Computed values

tetragonal silver gallium sulfide, phosphorus-on-silver substitution (PAg), substituted fraction x = 1/10 by DFT-r2SCAN -> substitution energy 2.8 eV